Calculated properties

At the r2SCAN meta-GGA level, Cd<sub>4</sub>NaP<sub>3</sub>(11-20) (space group R-3m) (6.5-Å-thick slab) shows a mean nearest-neighbor separation of 2.616 angstrom, a slab thickness d between the centres of the outermost atoms of 4.826 angstrom and a shortest interatomic contact of 2.488 angstrom.
According to r2SCAN meta-GGA, NiRu<sub>3</sub>Mo<sub>2</sub>(11-20) (space group P3m1) (4.1-Å-thick slab) has a mean nearest-neighbor separation of 2.468 angstrom, a slab thickness d between the centres of the outermost atoms of 2.581 angstrom and a shortest interatomic contact of 2.265 angstrom.
At the HSE06 hybrid DFT level, ScBN<sub>2</sub>(11-20) (space group P3m1) (9.1-Å-thick slab) shows a mean nearest-neighbor separation of 1.599 angstrom, a slab thickness d between the centres of the outermost atoms of 7.980 angstrom and a shortest interatomic contact of 1.446 angstrom.
At the DFT (PBEsol) level, Ni<sub>6</sub>GeTe<sub>2</sub>(1 0 0) (space group I4mm) (5.5-Å-thick slab) shows a mean nearest-neighbor separation of 2.404 angstrom, a slab thickness d between the centres of the outermost atoms of 4.543 angstrom and a shortest interatomic contact of 2.289 angstrom.
According to r2SCAN meta-GGA, the (110) surface of TiTaMo2 (space group P4mm) (11.1 Å film) has a mean nearest-neighbor separation of 2.668 angstrom, a slab thickness d between the centres of the outermost atoms of 8.780 angstrom and a shortest interatomic contact of 2.594 angstrom.
According to DFT (PBEsol), Zn<sub>2</sub>Co<sub>5</sub>Fe(1 0 0) (space group I4/mmm) (3.9-Å-thick slab) has a mean nearest-neighbor separation of 2.384 angstrom, a slab thickness d between the centres of the outermost atoms of 2.481 angstrom and a shortest interatomic contact of 2.320 angstrom.
According to r2SCAN meta-GGA, Ga<sub>2</sub>Pd<sub>2</sub>ScY(11-20) (space group P-3m1) (8.8-Å-thick slab) has a mean nearest-neighbor separation of 2.657 angstrom, a slab thickness d between the centres of the outermost atoms of 6.896 angstrom and a shortest interatomic contact of 2.519 angstrom.
At the r2SCAN meta-GGA level, NbHfN<sub>2</sub>(1 0 0) (space group Pbcm) (12.2-Å-thick slab) shows a mean nearest-neighbor separation of 2.175 angstrom, a slab thickness d between the centres of the outermost atoms of 10.60 angstrom and a shortest interatomic contact of 2.059 angstrom.
According to r2SCAN meta-GGA, the (001) surface of FePTe (space group P21/c) (13.7 Å film) has a mean nearest-neighbor separation of 2.294 angstrom, a slab thickness d between the centres of the outermost atoms of 12.43 angstrom and a shortest interatomic contact of 2.107 angstrom.
At the r2SCAN meta-GGA level, CoTi<sub>4</sub>Ge<sub>3</sub>(1 0 1) (space group I4/mcm) (6.6-Å-thick slab) shows a mean nearest-neighbor separation of 2.479 angstrom, a slab thickness d between the centres of the outermost atoms of 5.439 angstrom and a shortest interatomic contact of 2.301 angstrom.
At the HSE06 hybrid DFT level, Sn<sub>2</sub>BaCs<sub>2</sub>S<sub>4</sub>(0 1 0) (space group C2/m) (4.1-Å-thick slab) shows a mean nearest-neighbor separation of 2.671 angstrom, a slab thickness d between the centres of the outermost atoms of 3.678 angstrom and a shortest interatomic contact of 2.397 angstrom.
According to r2SCAN meta-GGA, the (10-10) surface of NbIrIn (space group P-62m) (20.0 Å film) has a mean nearest-neighbor separation of 2.715 angstrom, a slab thickness d between the centres of the outermost atoms of 18.52 angstrom and a shortest interatomic contact of 2.559 angstrom.
At the r2SCAN meta-GGA level, Nb<sub>2</sub>Ta<sub>2</sub>Ti(1 1 0) (space group C2/m) (4.3-Å-thick slab) shows a mean nearest-neighbor separation of 2.579 angstrom, a slab thickness d between the centres of the outermost atoms of 2.993 angstrom and a shortest interatomic contact of 2.559 angstrom.
At the HSE06 hybrid DFT level, Ga<sub>2</sub>In<sub>2</sub>S<sub>5</sub>Se(1 0 0) (space group C2) (13.9-Å-thick slab) shows a mean nearest-neighbor separation of 2.321 angstrom, a slab thickness d between the centres of the outermost atoms of 14.27 angstrom and a shortest interatomic contact of 2.211 angstrom.
At the r2SCAN meta-GGA level, AuNiPd<sub>2</sub>(11-20) (space group R-3m) (8.3-Å-thick slab) shows a mean nearest-neighbor separation of 2.549 angstrom, a slab thickness d between the centres of the outermost atoms of 7.116 angstrom and a shortest interatomic contact of 2.346 angstrom.
At the HSE06 hybrid DFT level, the (100) surface of KAg2PSe4 (space group I-42m) (3.4 Å film) shows a mean nearest-neighbor separation of 2.480 angstrom, a slab thickness d between the centres of the outermost atoms of 2.553 angstrom and a shortest interatomic contact of 2.234 angstrom.